amorphous In-Ga-O with In:Ga = 2:1, O atom (bonded to 3 In and 1 Ga at 1.87 to 2.30 Å), pristine structure from quench run 7 / LAK on r²SCAN geometries (remark: such values missed their lab check; a learned potential made the glass) / quadrupole coupling C_Q of ¹⁷O: 3.50 MHz
amorphous multicomponent oxide with In, Ga and Zn cations in a mole ratio of 3:2:1, O atom (bonded to 2 In and 2 Ga; to 1 In and 2 Ga without the defect; 3.93 Å from the defect) at interstitial H (charge -1; as a hydroxyl; nearest metals Ga at 2.4 Å, Ga at 2.5 Å, In at 2.6 Å, In at 2.9 Å and Ga at 3.3 Å) / HSE06 on r²SCAN geometries (remark: such values missed their lab check; a learned potential made the glass; metals trap two of the electrons, and in HSE06 such forms are almost never as stable as charge +1) / quadrupole coupling C_Q of ¹⁷O: -1.47 MHz
amorphous Ga-Zn oxide (Ga:Zn = 1:1), O atom (bonded to 1 Ga and 2 Zn; 1.77 Å from the defect) at interstitial H (charge +1; as a hydroxyl; nearest metals Zn at 2.3 Å, Zn at 2.3 Å, Ga at 2.4 Å, Zn at 2.5 Å and Ga at 3.0 Å) / r²SCAN (remark: such values missed their lab check; a learned potential made the glass) / quadrupole coupling C_Q of ¹⁷O: 5.24 MHz / field-gradient asymmetry η: 0.12
amorphous multicomponent oxide with In, Ga and Zn cations in a mole ratio of 1:3:6, O atom (bonded to 2 Ga and 2 Zn; 3.52 Å from the defect) at an O vacancy holding two H (charge +2; as one H on metal and a hydroxyl; the missing O was bonded to 1 Ga and 3 Zn; nearest metals Ga at 1.6 Å, Zn at 2.1 Å, Zn at 2.1 Å, Zn at 2.6 Å and In at 3.4 Å) / LAK on r²SCAN geometries (remark: such values missed their lab check; a learned potential made the glass) / quadrupole coupling C_Q of ¹⁷O: -2.17 MHz
amorphous Ga-Zn-O with Ga:Zn = 5:1, O atom (bonded to 3 Ga; 3.92 Å from the defect) at interstitial H (charge +1; as a hydroxyl; nearest metals Ga at 2.4 Å, Ga at 2.4 Å, Ga at 2.8 Å, Ga at 3.0 Å and Ga at 3.1 Å) / LAK on r²SCAN geometries (remark: such values missed their lab check; a learned potential made the glass) / quadrupole coupling C_Q of ¹⁷O: 5.16 MHz
amorphous In-Zn oxide (In:Zn = 1:5), O atom (bonded to 2 In and 2 Zn at 1.98 to 2.40 Å), defect-free, quenched sample 6 / r²SCAN with semicore states (remark: such values missed their lab check; a learned potential made the glass) / quadrupole coupling C_Q of ¹⁷O: 2.81 MHz
amorphous Ga-Zn-O with Ga:Zn = 2:1, O atom (bonded to 2 Ga and 1 Zn; 3.12 Å from the defect) at an O vacancy (charge 0; the missing O was bonded to 2 Ga and 1 Zn; nearest metals Ga at 1.2 Å, Ga at 1.5 Å, Zn at 2.7 Å, Ga at 3.5 Å and Zn at 3.6 Å) / HSE06 on r²SCAN geometries (remark: such values missed their lab check; a learned potential made the glass; includes a lasting rearrangement of the glass) / quadrupole coupling C_Q of ¹⁷O: 7.04 MHz
amorphous In-Ga-O with In:Ga = 1:2, O atom (of a hydroxyl; neighbours Ga at 1.92 Å (which has 4 O), In at 2.13 Å (6 O); H at 0.976 Å; 0.98 Å from the defect) at interstitial H (charge +1; as a hydroxyl; nearest metals Ga at 2.5 Å, In at 2.6 Å, Ga at 2.7 Å, Ga at 2.8 Å and In at 3.2 Å) / HSE06 on r²SCAN geometries (remark: such values missed their lab check; a learned potential made the glass) / quadrupole coupling C_Q of ¹⁷O: 7.06 MHz / field-gradient asymmetry η: 0.73
amorphous In-Ga-O with In:Ga = 3:1, O atom (bonded to 4 In; 3.73 Å from the defect) at interstitial H (charge -1; as a hydroxyl; nearest metals Ga at 2.3 Å, In at 2.7 Å, In at 2.8 Å, In at 2.9 Å and In at 3.1 Å) / HSE06 on r²SCAN geometries (remark: such values missed their lab check; a learned potential made the glass; metals trap two of the electrons, and in HSE06 such forms are almost never as stable as charge +1; includes a lasting rearrangement of the glass) / quadrupole coupling C_Q of ¹⁷O: 1.52 MHz
amorphous multicomponent oxide with In, Ga and Zn cations in a mole ratio of 1:4:1, O atom (bonded to 1 In and 3 Ga; 3.75 Å from the defect) at interstitial H (charge -1; as a hydroxyl; nearest metals Ga at 2.4 Å, Ga at 2.7 Å, In at 2.8 Å, In at 3.0 Å and Ga at 3.1 Å) / r²SCAN (remark: such values missed their lab check; a learned potential made the glass; metals trap two of the electrons, and in HSE06 such forms are almost never as stable as charge +1) / quadrupole coupling C_Q of ¹⁷O: 3.44 MHz / field-gradient asymmetry η: 0.77
amorphous multicomponent oxide with In, Ga and Zn cations in a mole ratio of 5:1:3, O atom (bonded to 4 In; 3.99 Å from the defect) at an O vacancy holding one H (charge +1; as H on metal; the missing O was bonded to 3 In and 1 Zn; nearest metals Zn at 1.9 Å, In at 2.1 Å, In at 2.2 Å, In at 2.8 Å and Zn at 3.0 Å) / r²SCAN (remark: such values missed their lab check; a learned potential made the glass) / quadrupole coupling C_Q of ¹⁷O: -2.54 MHz / field-gradient asymmetry η: 0.77
amorphous In-Ga-O with In:Ga = 1:1, O atom (bonded to 4 Ga; 3.16 Å from the defect) at an O vacancy (charge 0; the missing O was bonded to 1 In and 2 Ga; nearest metals In at 1.3 Å, Ga at 1.6 Å, In at 3.5 Å, Ga at 3.5 Å and Ga at 3.5 Å) / LAK on r²SCAN geometries (remark: such values missed their lab check; a learned potential made the glass; includes a lasting rearrangement of the glass) / quadrupole coupling C_Q of ¹⁷O: -4.02 MHz